Calculated properties

We ran r²SCAN+D4 on BaLuP2O8 (space group #164) and found that its electronic DOS in a window of about ±0.4 eV centered on the Fermi energy is 0.777 states/eV per atom.

We ran PBEsol on TaV3Pd4 (space group #42) and found that its electronic DOS in a window of about ±0.4 eV centered on the Fermi energy is 0.899 states/eV per atom.

When Cr2Ti3O8 (space group #12) (on the lattice of Cu2Ti3O8) is calculated with r2SCAN, the electronic DOS in a window of about ±0.4 eV centered on the Fermi energy is 0.199 states/eV per atom, the DOS spin polarization near EF is 61.69 % and the maximum site-projected spin moment is 3.428 Bohr magnetons.

When Ti5Co6Cu (space group Immm) (+1.5% uniaxial strain along [001]) is calculated with r2SCAN, the electronic DOS in a window of about ±0.4 eV centered on the Fermi energy is 0.886 states/eV per atom, the ΔE vs. the undeformed cell is 1.076 meV per atom and the applied uniaxial stress (σ > 0 for tension) is 1.619 GPa.